{"compound": "structurally rearranged OH-functionalized amorphous Al2O3 surface following OH-to-F ligand exchange at 3.6 nm⁻²", "system": "1.11 nm² supercell", "method": "r2SCAN+rVV10", "remark": "a rebuilt layer, which a real surface needn't reach; from a provisional projection; one patch of a glass that a learned potential made", "initial-state average ICOHP of the back bonds to O left unbroken, for surface Al that gains 2 added F neighbours [eV]": -6.05, "mean ICOHP per intact Al–O back bond in the modified surface, surface Al carrying 2 added F [eV]": -5.57}
{"compound": "hydroxylated monoclinic HfO2(001), with 7.6 bridging OH per nm², after replacing 0.9 OH per nm² by Cl", "system": "1.05 nm² supercell", "method": "r2SCAN+rVV10", "remark": "from a provisional projection", "initial-state average ICOHP of the back bonds to O left unbroken, for surface Hf that gains 1 added Cl neighbours [eV]": -4.76, "mean ICOHP per intact Hf–O back bond in the modified surface, surface Hf carrying 1 added Cl [eV]": -4.87}
{"compound": "initially clean a-InGaZnO4 after O → 2 F exchange at 7.7 O sites per nm²", "system": "1.16 nm² supercell", "method": "r2SCAN+rVV10", "remark": "a rebuilt layer, which a real surface needn't reach; from a provisional projection; one patch of a glass that a learned potential made", "initial-state average ICOHP of the back bonds to O left unbroken, for surface Zn that gains 4 added F neighbours [eV]": -1.86, "mean ICOHP per intact Zn–O back bond in the modified surface, surface Zn carrying 4 added F [eV]": -1.31}
{"compound": "initially bare monoclinic ZrO2(-111), after replacing 0.8 O per nm² by 2 F each", "system": "1.33 nm² cell", "method": "r2SCAN+rVV10", "remark": "from a provisional projection", "initial-state average ICOHP of the back bonds to O left unbroken, for surface Zr that gains 1 added F neighbours [eV]": -3.96, "mean ICOHP per intact Zr–O back bond in the modified surface, surface Zr carrying 1 added F [eV]": -4.10}